First-principles data

When CsRbInBiI6 (space group F-43m, no. 216) is calculated with LDA (remark: doubtful: the cell and its end members may not have kept one structure), the energy of mixing ΔE_mix (reference states: Cs2InBiI6 and Rb2InBiI6, both in space group Fm-3m) is 0.008 meV per atom.